Calculated properties

a-HfO₂ surface, no adsorbates, ligand transfer O* + SO2Cl2 → O-SO2Cl* + Cl*, which hands Cl to a top Hf atom (originally bonded to 5 O), 1.19 nm² cell by HSE06-D3(BJ)//r2SCAN+rVV10 (remark: not checked against measurements; one patch of a glass that a learned potential made) → adsorption energy before reaction (negative if bound) -1.12 eV, reaction energy with the separated reactants as the zero of energy -3.31 eV, best-site reaction energy, ΔE_r, with the separated reactants as the zero of energy -4.19 eV
amorphous Ga2O3, O atom (neighbours Ga at 1.78 Å (which has 4 O), Ga at 1.78 Å (4 O); 3.63 Å from the defect) at an O vacancy (charge 0; the missing O was bonded to 3 Ga; nearest metals Ga at 1.3 Å, Ga at 1.7 Å, Ga at 2.4 Å, Ga at 3.3 Å and Ga at 3.7 Å) by LAK on r2SCAN geometries (remark: such values missed their lab check; a learned potential made the glass) → nuclear quadrupole coupling constant C_Q of ¹⁷O -4.24 MHz, quadrupolar asymmetry 0.84
a-HfO₂/a-SiO₂ stack, Ti on Hf's site (charge -3; spin moment 1 μB; at the interface; nearest its centre are Ti at 0.0 Å, O at 2.0 Å and O at 2.0 Å) in a stack by PBEsol on HSE06 geometries (remark: atoms' shifts narrowly missed their lab check; one small model of the interface; includes a wider rearrangement of the stack; atoms move off their sites) → O 1s ΔBE due to the defect (initial state, single atom, r = 2.8 Å from the defect centre) -1.10 eV, Si 2p ΔBE due to the defect (initial state, single atom, r = 2.9 Å from the defect centre) -0.66 eV, Hf 4f ΔBE due to the defect (initial state, single atom, r = 3.0 Å from the defect centre) -0.68 eV, Hf 4f ΔBE due to the defect (initial state, single atom, r = 3.1 Å from the defect centre) -0.39 eV, O 1s ΔBE due to the defect (initial state, single atom, r = 3.5 Å from the defect centre) -0.88 eV, defect-induced initial-state Si 2p binding-energy shift averaged over 2 atoms 3.5 Å from the defect center -0.46 eV
diffusion of subsurface F toward the Al-terminated θ-CuAl₂(001) surface, 1.4 F atoms/nm², from its most stable site 2.15 to 4.3 Å deep to that up to 2.15 Å deep by rev-vdW-DF2 (remark: not checked against measurements; a site at another depth inside the film is more stable; only for the fall into a nearer minimum, so the whole way out may be far slower) → prefactor of the rate constant at 300 °C 4.2e+12 s⁻¹
bare (101̄0) face of AlN, C atom (bonded to H, 2 C and Mg; one of 4 alike) of intact adsorbed MgCp2, coverage 1.08 per nm² by HSE06 ΔSCF on r2SCAN+rVV10 geometries (remark: not checked against measurements; partly dissociated, with a bond stretched by over 18%) → carbon 1s core-electron binding energy shift (ΔCEBE) relative to the C site bonded to H, 2 C and Mg in a free magnesocene molecule -0.12 eV
a-InGaZnO₄ with OH coverage of 6.9 nm⁻², C atom (bonded to 3 H and C) of intact adsorbed acetic acid, coverage 0.86 per nm² by r2SCAN ΔSCF on r2SCAN+rVV10 geometries (remark: not checked against measurements; one small patch, and a learned potential made the glass; the surface is metastable, as it has a lower form) → BE(C 1s) − BE(C 1s, C bonded to 3 H and C in AcOH gas) -1.02 eV, initial-state C 1s binding energy shift with respect to C bound to 3 H and another C in gaseous AcOH 0.31 eV, core-hole screening contribution to the C 1s binding energy shift with respect to C bound to 3 H and another C in gaseous AcOH -1.33 eV
bare Ru(0001) facet, reaction OMe* + H* → MeOH (ligand's removal by adsorbed hydrogen; following MeOH → OMe* + H*), 1.01 nm² cell by r2SCAN+rVV10 → net Bader charge of the reacting O atom at the saddle point -1.03 e, net Bader charge of the reacting H atom at the saddle point 0.09 e
amorphous In-Ga-Zn oxide (In:Ga:Zn = 2:1:1), O atom (neighbours Ga at 1.91 Å (which has 5 O), In at 2.05 Å (5 O), In at 2.25 Å (6 O), In at 2.36 Å (6 O)), defect-free, quenched sample 3, 1 eV broadening, energy scale calibrated to ZnO's measured peak by r2SCAN with a full core hole (remark: such values missed their lab check; a learned potential made the glass) → oxygen K-edge photoabsorption onset (defined by σ reaching 0.25 Mb) 531.37 eV, O K-edge XAS centroid (528–548 eV) 538.97 eV, energy position of peak 1 of 3 in the O K-edge X-ray absorption near-edge structure 534.7 eV, E_peak (O K-edge XAS, 2nd of 3 peaks) 539.9 eV, O K-edge absorption peak energy (3rd of 3 peaks) 547.2 eV
Si nitride Si-N bond cleavage by OH⁻ (Si(NH₂)₂F-NHSiH₃ cluster, aqueous phase), 2 further explicit waters, etchant at 1 mol/L, associative path by DLPNO-CCSD(T)/CBS//B3LYP-D4 plus ωB97M-V/SMD solvation (remark: this method missed its lab check) → Gibbs energy change ΔG for forming the prereaction complex from the separated reactants at 25 °C 28.6 kJ mol⁻¹, free energy of TS1 (Si–O formation with H transfer) relative to the isolated reactants at 25 °C 53.4 kJ mol⁻¹, free energy of intermediate 1 (adduct) at 25 °C with respect to the separated reactants -13.4 kJ mol⁻¹, TS2 free energy referenced to the free reactants (H-transfer step, T = 25 °C) 25.7 kJ mol⁻¹, Gibbs free energy of the second intermediate (adduct) relative to the separated reactants at 25 °C 22.4 kJ mol⁻¹, TS3 free energy vs. free reactants (H transfer with Si-N bond rupture, 25 °C) 27.6 kJ mol⁻¹
amorphous-phase GeO₂, reaction Ge-O + H2 → Ge-H + H-O of one molecule with one Ge-O bond, mean over 3 typical bonds by r2SCAN+rVV10 (remark: this method missed its lab check on reaction energies; a learned potential made the glass; reducing the cations instead may be far more favourable) → ΔE_r with respect to the isolated gas molecule and the empty glass host (exothermic if < 0) 0.39 eV
cyclo[CH₂CH₂CH₂CH₂CHCH]* + * → cyclo[CH₂CH₂CH₂CHCHCH]* + H* over Mo(111) by harmonic transition-state theory on r2SCAN+rVV10//rev-vdW-DF2 (remark: the same calculation in rev-vdW-DF2 missed its lab check on barriers) → log10 of the forward rate coefficient in s⁻¹ at 200 °C 10.9, log10 of the forward rate coefficient in s⁻¹ at 300 °C 11.4, log10 of the forward rate coefficient in s⁻¹ at 400 °C 11.7, log10 k_b (s⁻¹ per site, unit coverages) at 300 °C 7.0, log10 of the reactive sticking coefficient at 300 °C 0.0
metallic rhodium, interstitial C (Cᵢ) diffusion, path: the lowest for long-range travel by RPBE (remark: the same calculation in PBEsol missed its lab check) → lowest eigenvalue of the saddle-point elastic dipole tensor relative to the orientation-averaged ground state (positive for lattice expansion) -4.9 eV, intermediate principal value of the saddle-point elastic dipole tensor relative to the orientation-averaged ground state (positive = expansive) 9.5 eV, largest principal value of the saddle-point elastic dipole tensor relative to the orientationally averaged ground-state dipole tensor (positive for lattice expansion) 9.5 eV